Within DFT (PBEsol), Y₃ScGaInN₆ (space group Cm, no. 8) is found to have a calculated energy band gap of 1.01 eV.

Within DFT (LDA), the (11-20) facet of NbSiC₂ (space group R3m, no. 160) (t_film = 6.4 Å) (remark: doubtful: the gap is so narrow that the bands may be crossed or inverted) is found to have a calculated direct gap E_g,dir of 0.238 eV.